Computed values

| formula | system | functional | remark | activation energy from the adsorbed reactant [eV] | transition-state energy relative to the gas-phase reactant [eV] | ΔΔE_TS (covered − clean, each vs. gas phase) [eV] |
|---|---|---|---|---|---|---|
| Ir(acac)(CO)2* → Ir(CO)2* + acac* on Ir(111) with 5.0 C2H5 nm⁻² preadsorbed | 1.61 nm² cell, acac: acetylacetonate | r2SCAN+rVV10//rev-vdW-DF2 | the same calculation in rev-vdW-DF2 missed its lab check on clean surfaces' barriers; DFT didn't follow the whole path | 3.06 | 1.03 | 3.42 |